With r²SCAN, we obtain for Zn$_{2}$Pd$_{3}$Zr (P$\bar{3}$m1) a zz component of the Zr electric-field-gradient tensor in its principal axis system of -1.28 ×10²¹ V/m², a zirconium electric field gradient (EFG) asymmetry parameter of 0.00, a Zr quadrupolar coupling constant C$_{Q}$ (absolute value) of 5.45 MHz and a highest ν$_{NQR}$(Zr) of 1.64 MHz.
With r²SCAN, we obtain for BiAlNi$_{2}$Zr$_{2}$ (I$\bar{4}$2d) a zz component of the Zr electric-field-gradient tensor in its principal axis system of -3.95 ×10²¹ V/m², a zirconium electric field gradient (EFG) asymmetry parameter of 0.96, a Zr quadrupolar coupling constant C$_{Q}$ (absolute value) of 16.8 MHz, a highest ν$_{NQR}$(Zr) of 4.47 MHz, a zz component of the Ni electric-field-gradient tensor in its principal axis system of -4.87 ×10²¹ V/m² and a nickel electric field gradient (EFG) asymmetry parameter of 0.92.
With r²SCAN, we obtain for Ra2ScPaO6 (Fm-3m) a zz component of the Ra electric-field-gradient tensor in its principal axis system of 0.00 ×10²¹ V/m², a zz component of the Sc electric-field-gradient tensor in its principal axis system of 0.00 ×10²¹ V/m², a zz component of the Pa electric-field-gradient tensor in its principal axis system of 0.00 ×10²¹ V/m², a zz component of the O electric-field-gradient tensor in its principal axis system of -0.84 ×10²¹ V/m², an oxygen electric field gradient (EFG) asymmetry parameter of 0.00 and an O quadrupolar coupling constant C$_{Q}$ (absolute value) of 0.518 MHz.
Calculations on InZnSr$_{2}$ (P4/mmm) with r²SCAN yield a zz component of the Sr electric-field-gradient tensor in its principal axis system of -0.50 ×10²¹ V/m², a strontium electric field gradient (EFG) asymmetry parameter of 0.00, a Sr quadrupolar coupling constant C$_{Q}$ (absolute value) of 3.66 MHz, a highest ν$_{NQR}$(Sr) of 0.611 MHz, a zz component of the Zn electric-field-gradient tensor in its principal axis system of 1.65 ×10²¹ V/m² and a zinc electric field gradient (EFG) asymmetry parameter of 0.00.
With r2SCAN+U, we obtain for Co5SbO8 (C2/c) a zz component of the Sb electric-field-gradient tensor in its principal axis system of -2.27 ×10²¹ V/m², an antimony electric field gradient (EFG) asymmetry parameter of 0.98, a Sb quadrupolar coupling constant C$_{Q}$ (absolute value) of 29.8 MHz and a highest ν$_{NQR}$(Sb) of 7.92 MHz.
Calculations on Sn$_{3}$Pd$_{4}$CaBa$_{2}$ (P$\bar{4}$m2) with r²SCAN yield a zz component of the Ba electric-field-gradient tensor in its principal axis system of -4.77 ×10²¹ V/m², a barium electric field gradient (EFG) asymmetry parameter of 0.12, a Ba quadrupolar coupling constant C$_{Q}$ (absolute value) of 27.2 MHz, a highest ν$_{NQR}$(Ba) of 13.7 MHz, a zz component of the Ca electric-field-gradient tensor in its principal axis system of 3.90 ×10²¹ V/m² and a calcium electric field gradient (EFG) asymmetry parameter of 0.00.
Calculations on HgGdCsS$_{3}$ (Cmcm) with r2SCAN+rVV10 yield a zz component of the Cs electric-field-gradient tensor in its principal axis system of 6.73 ×10²¹ V/m², a cesium electric field gradient (EFG) asymmetry parameter of 0.00, a Cs quadrupolar coupling constant C$_{Q}$ (absolute value) of 0.558 MHz, a highest ν$_{NQR}$(Cs) of 0.120 MHz, a zz component of the Gd electric-field-gradient tensor in its principal axis system of 6.92 ×10²¹ V/m² and a gadolinium electric field gradient (EFG) asymmetry parameter of 0.49.
With r2SCAN+rVV10, we obtain for C$_{18}$H$_{16}$FNO (P2$_{1}$) a zz component of the O electric-field-gradient tensor in its principal axis system of -23.1 ×10²¹ V/m², an oxygen electric field gradient (EFG) asymmetry parameter of 0.87, an O quadrupolar coupling constant C$_{Q}$ (absolute value) of 14.3 MHz, a highest ν$_{NQR}$(O) of 3.87 MHz, a zz component of the N electric-field-gradient tensor in its principal axis system of -13.7 ×10²¹ V/m² and a nitrogen electric field gradient (EFG) asymmetry parameter of 0.68.
With r2SCAN+U, we obtain for VCaF$_{6}$ (P$\bar{1}$) a zz component of the Ca electric-field-gradient tensor in its principal axis system of -0.93 ×10²¹ V/m², a calcium electric field gradient (EFG) asymmetry parameter of 0.23, a Ca quadrupolar coupling constant C$_{Q}$ (absolute value) of 0.920 MHz, a highest ν$_{NQR}$(Ca) of 0.196 MHz, a zz component of the V electric-field-gradient tensor in its principal axis system of 11.4 ×10²¹ V/m² and a vanadium electric field gradient (EFG) asymmetry parameter of 0.09.
Calculations on SiO2 (Imma) with r²SCAN yield a zz component of the Si electric-field-gradient tensor in its principal axis system of 0.75 ×10²¹ V/m² and a silicon electric field gradient (EFG) asymmetry parameter of 0.00.
Calculations on MoRaO$_{4}$ (I4$_{1}$/a) with r²SCAN yield a zz component of the O electric-field-gradient tensor in its principal axis system of 1.95 ×10²¹ V/m², an oxygen electric field gradient (EFG) asymmetry parameter of 0.29, an O quadrupolar coupling constant C$_{Q}$ (absolute value) of 1.21 MHz and a highest ν$_{NQR}$(O) of 0.357 MHz.
Calculations on La2NiZrS5 (Cmc21) with r²SCAN yield a zz component of the Ni electric-field-gradient tensor in its principal axis system of -3.23 ×10²¹ V/m², a nickel electric field gradient (EFG) asymmetry parameter of 0.71, a Ni quadrupolar coupling constant C$_{Q}$ (absolute value) of 12.7 MHz, a highest ν$_{NQR}$(Ni) of 6.85 MHz, a zz component of the Zr electric-field-gradient tensor in its principal axis system of -6.08 ×10²¹ V/m² and a zirconium electric field gradient (EFG) asymmetry parameter of 0.85.
With r²SCAN, we obtain for AgRhMg$_{4}$La$_{2}$ (Amm2) a zz component of the Rh electric-field-gradient tensor in its principal axis system of 15.7 ×10²¹ V/m², a rhodium electric field gradient (EFG) asymmetry parameter of 0.41, a zz component of the Ag electric-field-gradient tensor in its principal axis system of 11.7 ×10²¹ V/m² and a silver electric field gradient (EFG) asymmetry parameter of 0.27.
Calculations on Cd$_{4}$Cs$_{3}$F$_{12}$ (Im$\bar{3}$m) with r²SCAN yield a zz component of the F electric-field-gradient tensor in its principal axis system of 13.1 ×10²¹ V/m² and a fluorine electric field gradient (EFG) asymmetry parameter of 0.05.
With r²SCAN, we obtain for NiWSrP$_{2}$ (I$\bar{4}$m2) a zz component of the Sr electric-field-gradient tensor in its principal axis system of -4.10 ×10²¹ V/m², a strontium electric field gradient (EFG) asymmetry parameter of 0.00, a Sr quadrupolar coupling constant C$_{Q}$ (absolute value) of 30.2 MHz, a highest ν$_{NQR}$(Sr) of 5.04 MHz, a zz component of the W electric-field-gradient tensor in its principal axis system of 11.6 ×10²¹ V/m² and a tungsten electric field gradient (EFG) asymmetry parameter of 0.00.
Calculations on MnMo$_{2}$WB$_{4}$ (Amm2) with r²SCAN yield a zz component of the W electric-field-gradient tensor in its principal axis system of -8.22 ×10²¹ V/m², a tungsten electric field gradient (EFG) asymmetry parameter of 0.41, a zz component of the Mo electric-field-gradient tensor in its principal axis system of 2.48 ×10²¹ V/m², a molybdenum electric field gradient (EFG) asymmetry parameter of 0.95, a Mo quadrupolar coupling constant C$_{Q}$ (absolute value) of 1.32 MHz and a highest ν$_{NQR}$(Mo) of 0.351 MHz.